First-principles data

Calculations on adsorbed CH3CH(CH2)NCCH3 on Co/Si-terminated CoSi2(110) with rev-vdW-DF2 yield a nearest surface Si distance from adsorbate C of 1.94 Å, a nearest surface Si distance from adsorbate N of 1.83 Å, a nearest surface Co distance from adsorbate C of 1.88 Å, a longest intra-adsorbate C-C bond length of 1.53 Å and a maximum C–N bond distance in the adsorbate of 1.47 Å. With r2SCAN+rVV10 on r2SCAN geometries, we obtain for cleavage fracture on a (10-10) plane decorated with Si_Ta substitutional defects in hexagonal TaN in P-6m2, hexagonal (WC-type, Si at 2.95 atoms/nm² (1 per 4 primitive cells of the plane), neutral cell, cleavage between planes 1.70 Å apart, N outermost on one fracture face and Ta on the other) (remark: not checked against measurements; r2SCAN probably overstates the clean faces' magnetism; the clean faces are a reconstruction, which may need heat to form) a relaxed ΔW_sep per Si atom (bulk-to-surface E_seg, negative if embrittling) of -1.05 eV, a relative change in relaxed W_sep vs. the pure crystal of -10.1 % and an ideal work of separation to form two relaxed surfaces of 4.44 J/m2. Calculations on the reaction Ti(NMe2)4 → Ti(NMe2)3* + NMe2* (dissociative adsorption) on clean m-ZrO2(-111) (in-plane supercell area of 1.33 nm²) with RPBE//r2SCAN+rVV10 (remark: r2SCAN+rVV10 missed its lab check on barriers; a higher saddle may lie on the way) yield an Ea (from the adsorbed state) of 0.08 eV, a ΔE‡ relative to separated reactants of 0.81 eV, an energy barrier in the reverse direction of 0.23 eV and an overall kinetic barrier (largest E_later − E_earlier over all pairs of states) of 0.81 eV. Calculations on t-phase ZrO2 (space group P42/nmc) with 12.5 cation% Sc and 6.25 cation% W (fully relaxed Zr26Sc4W2O64 supercell, one special quasi-random structure) with DFT-HSE06 (remark: not checked against measurements; the tetragonal cell is distorted, and is tetragonal only on average) yield a calculated band-gap energy (counting any defect levels) of 4.55 eV. With r2SCAN+rVV10, we obtain for the N adatom on H-terminated Ge(110), each top Ge atom bearing one H (adsorbate loading of 0.74 per nm²) (remark: at best metastable, as a reacted form is lower in r2SCAN+rVV10; a bond of the surface opens) a minimum N-Ge distance between adsorbate N and surface Ge of 1.85 Å. With HSE06 (partly with r2SCAN force constants) + T-matrix and Boltzmann transport, we obtain for an Au dopant on a Ga site (Au_Ga) in β-Ga2O3 (1 × 10²⁰ charge-neutral defects per cm³ on octahedral gallium sites) (remark: the same calculation in r2SCAN missed its lab check; the longest shear waves are probably too slow) an average rate of phonon scattering by defects at 1 THz of 0.54 ns⁻¹. Calculations on SrTiO3 in the cubic Pm-3m structure with 3.7% of the Ti atoms replaced by W (6.2×10²⁰ cm⁻³) (periodic dopants in the neutral charge state, lattice vectors of the r2SCAN-relaxed undoped host, spin-orbit effects omitted) with TASK on r2SCAN geometries (remark: not checked against measurements) yield a VBM shift upon doping, with host-core alignment of -0.076 eV, a Bloch spectral weight of the VB edge of 99 %, a W contribution to the valence band maximum of 0.0 %, an EC(doped) − EC(undoped) with the host cores aligned of -0.040 eV, a spectral weight retained by the conduction band edge of 67 % and a fraction of the conduction band edge state on tungsten of 15 %. Calculations on the reaction N-H* + SiMe(OMe)3 → N-SiMe(OMe)2* + MeOH (first ligand exchange) on β-Si3N4(0001) with 6.0 NH2 and 6.0 NH per nm² (1.50 nm² cell) with HSE06-D3(BJ)//r2SCAN+rVV10 yield a calculated thin-slab band gap including surface states before the reaction of 4.14 eV, an E_HOMO − E_vac of the slab before the reaction step of -4.87 eV, a vacuum-aligned lowest empty level of the slab before the surface reaction of -0.73 eV, a calculated band gap of the thin slab at the transition state (surface states included) of 4.24 eV, a calculated post-reaction bandgap of the thin slab with surface states included and any volatile product desorbed of 4.13 eV and a slab HOMO energy vs. vacuum after reaction (any gas-phase product removed) of -4.82 eV. With r2SCAN + T-matrix and Boltzmann transport, we obtain for interstitial P in 3C-SiC in F-43m (charge +1, no free-carrier scattering, 1e20 defects/cm³) (remark: this method missed its lab check on dopants that give free carriers; the defect's scattering is probably a little low; may not be converged in the phonon mesh) a κph at 300 K for a 20 nm phonon-boundary scattering length of 25.9 W/m-K, a κph at 300 K for a 100 nm phonon-boundary scattering length of 49.6 W/m-K and a κph at 300 K for a 1000 nm phonon-boundary scattering length of 77.9 W/m-K. Calculations on a defect pair of a N dopant on an O site and a Zn-on-Ga antisite defect (N_O–Zn_Ga) in monoclinic InGaZnO4 in P2/m, monoclinic (cation-ordered structure, O site coordinated by 2 Ga + 2 Zn, average distance 1.99 Å, total magnetic moment 2 μB for q = +2 and 1 μB for q = +1, metastable configuration for q = +2) with HISS (remark: one charge is never the lowest (negative U); such barriers missed their lab check, and real ones can be far lower) yield a classical electron trapping barrier from configuration-coordinate potential energy curves, defect charge +2 before capture of 0.11 eV, an electron capture barrier from Marcus theory (initial charge state +2) of 0.12 eV, a classical barrier to hole trapping by the defect in charge state +1, from configuration-coordinate curves of 0.01 eV and a Marcus-theory energy barrier to hole capture, initial charge +1 of 0.00 eV. With DFT-r2SCAN, we obtain for an O vacancy with added N near the interface of Al2O3 on Ga-terminated GaAs(001) (0.1 Å into the amorphous Al2O3 from interface 1, the upper cation-terminated (001) face of GaAs against Al2O3) (remark: one site in one model; includes a wider rearrangement of the stack; not checked against measurements) a binding energy Eb referenced to an isolated N atom, positive for a bound state, with the defect charge unchanged at 0 of 5.32 eV. With HSE06 + transition-state theory with r2SCAN prefactors, we obtain for H_i in a-In-Ga-Zn-O (In:Ga:Zn = 2:1:1) (mean value over samples) (remark: a learned potential made the glass; the activation energy is too high, to judge by measurements) a log10 diffusion coefficient (cm²/s) of the defect with charge +1 at T = 100 °C of -18.2. With r2SCAN with half a core hole, we obtain for an O atom (neighbours Ga at 1.82 Å (which has 4 O), Ga at 1.93 Å (5 O), Zn at 2.01 Å (4 O); 1.91 Å from the defect) at an O vacancy (charge +2; the missing O was bonded to 2 Ga and 1 Zn; nearest metals Zn at 2.1 Å, Ga at 2.1 Å, Ga at 2.5 Å, Ga at 3.1 Å and Ga at 3.7 Å) in a-Ga-Zn-O (cation ratio Ga:Zn = 1:1) (remark: such values missed their lab check; a learned potential made the glass; includes a lasting rearrangement of the glass) a defect-induced shift of the same atom's O K-edge onset of -0.14 eV and an O K-edge absorption centroid shift relative to the same atom without the defect of 0.06 eV. With r2SCAN+rVV10 + harmonic transition-state theory on rescaled r2SCAN geometries and vibrations, we obtain for O diffusing interstitially in hexagonal TaB2 in P6/mmm, hexagonal (fastest direction, in the (001) plane, at 1 bar O2, assuming a dilute solution and no compound formation) (remark: not checked against measurements; the real crystal is probably full of vacancies, unlike this ideal one; a lower path may have been missed) a log10 permeability in atoms/(m·s) at 100 °C of -14.4, a log10 permeability in atoms/(m·s) at 400 °C of -0.3 and a log10 permeability in atoms/(m·s) at 800 °C of 6.3. With ωB97M-V/SMD//B3LYP-D4, we obtain for the first transition state in the aqueous cleavage of the Si-O bond of Si(OSiH3)3-OSiH3 (a cluster model of SiO2) by F⁻ with NH4⁺ (3 further explicit waters, etchant at 1 mol/L, its parts already together, associative path; at this point: Si-F forms) a Wiberg index of the scissile Si–O bond to the leaving group of 0.61, an IAO partial charge of the central Si of 1.89 e, an IAO partial charge of the leaving oxygen atom of -1.01 e and a Wiberg bond order of the Si–F bond being formed of 0.20. With DFT-r2SCAN, we obtain for a missing Sc atom (v_Sc) in cubic Sc2O3 (Sc site, CN = 6 (O), d_avg = 2.12 Å, M = 1 μB (q = 0), 0 μB (q = -1)) (remark: one charge is never the lowest (negative U); from an extrapolated curve; such barriers missed their lab check, and real ones can be far lower) a classical barrier to hole trapping by the defect in charge state -1, from configuration-coordinate curves of 0.01 eV.